Calculated properties

| compound | functional | work of separation W_sep [J/m2] | Wad (capped at 2γ_metal) [J/m2] | Young–Dupré contact angle [deg] | equilibrium interface separation deq [Å] |
|---|---|---|---|---|---|
| Ag(001) on top of Ta-terminated TaN(10−11) (tungsten carbide structure) | r²SCAN+rVV10 | 2.86 | 2.59 | 0 | 2.34 |